Q: What does PBEsol give for W2Mo2Si7Ge in I4mm, #107?
A: The density of states within about 0.4 eV of the Fermi level is 0.138 states/eV per atom, the shear modulus (Hill average) is 190.4 GPa, the Young's modulus (Hill average) is 443.7 GPa, the highest zone-centre vibration of the computed cell is 435.9 cm⁻¹, the energy of mixing from WMoGe4 and WMoSi4 in the P4/mmm structure is 7.932 meV/atom and the Poisson's ratio (Hill average) is 0.165.

Q: What does optB88-vdW give for Ge3Se4 in Pbam, #55?
A: The density of states within about 0.4 eV of the Fermi level is 0.261 states/eV per atom.

Task: estimate the HSEsol result for Mg4ZnCd3Al4 in P-43m, #215.
Answer: density of states within about 0.4 eV of the Fermi level 0.319 states/eV per atom

Task: estimate the AM05 result for TaVCu6Zn4 in I4/mmm, #139 (P = 10 GPa).
Answer: density of states within about 0.4 eV of the Fermi level 0.470 states/eV per atom

Q: What does AM05 give for B7N4Sb3 in I-4m2, #119?
A: The density of states within about 0.4 eV of the Fermi level is 0.209 states/eV per atom.

Task: estimate the PBEsol+D3(BJ) result for La2Ag2ZnHgGa4 in C222, #21.
Answer: density of states within about 0.4 eV of the Fermi level 0.415 states/eV per atom

Q: What does HSEsol give for Sn2Te3 in C2/m, #12?
A: The density of states within about 0.4 eV of the Fermi level is 0.419 states/eV per atom.

Task: estimate the r²SCAN+D3(BJ) result for Pd4Al3 in Immm, #71.
Answer: density of states within about 0.4 eV of the Fermi level 0.347 states/eV per atom

Task: estimate the TM result for In5AlN3P3 in P3m1, #156.
Answer: density of states within about 0.4 eV of the Fermi level 0.065 states/eV per atom

Task: estimate the r²SCAN+SOC result for Ru2CuPtO8 in Immm, #71.
Answer: density of states within about 0.4 eV of the Fermi level 0.594 states/eV per atom

Q: What does r²SCAN+SOC give for Hf2Zr8CuAu in I4/mmm, #139?
A: The density of states within about 0.4 eV of the Fermi level is 1.063 states/eV per atom and the energy of mixing from HfZr4Cu and HfZr4Au in the P4/mmm structure is 2.542 meV/atom.

Task: estimate the N12 result for Zn2SnPbSb4 in I-4, #82.
Answer: density of states within about 0.4 eV of the Fermi level 0.136 states/eV per atom and energy of mixing from ZnSnSb2 and ZnPbSb2 in the I-42d structure 0.808 meV/atom